Fe$_{2}$Co(001) surface (space group No. 69), film thickness 5.9 Å
functional: LDA
net spin moment: 2.44 μ_B/atom

NbVMn$_{2}$(110) surface (space group No. 123), film thickness 4.1 Å
functional: PBEsol
remark: doubtful
net spin moment: 0.35 μ_B/atom

B20 CrGe (space group P213)
functional: LDA
net spin moment: 0.16 μ_B/atom

Ca$_{3}$NiMnO$_{6}$ (space group No. 167)
functional: mBJ
remark: not the ground state
net spin moment: 0.45 μ_B/atom

Fe$_{2}$Co$_{2}$SiGe (space group No. 31)
functional: PBEsol
net spin moment: 0.79 μ_B/atom

quaternary Heusler CrFeCoGe(110) surface, film thickness 8.0 Å
functional: BEEF-vdW
remark: doubtful
net spin moment: 0.44 μ_B/atom

Gd$_{2}$Si$_{2}$O$_{7}$(010) surface (space group No. 14), film thickness 5.5 Å
functional: r2SCAN
net spin moment: 1.27 μ_B/atom

ZrVSnSe6 (space group Cm)
functional: HSE06+D3(BJ)
net spin moment: 0.13 μ_B/atom

C14 HfFe$_{2}$(10$\bar{1}$0) surface, film thickness 8.4 Å
functional: PBEsol
net spin moment: 0.96 μ_B/atom

CoAl(001) surface (space group No. 198), film thickness 6.8 Å
functional: r2SCAN
net spin moment: 0.43 μ_B/atom

RuIr$_{2}$Co$_{2}$ (space group No. 164)
functional: mBEEF
net spin moment: 0.76 μ_B/atom

Fe$_{2}$Co$_{4}$CGe$_{2}$, slab cut parallel to the (101) plane, roughly 12 Å in thickness, a {111} face of the cubic parent, outermost cobalt substituted with platinum
functional: HSE06
net spin moment: 0.98 μ_B/atom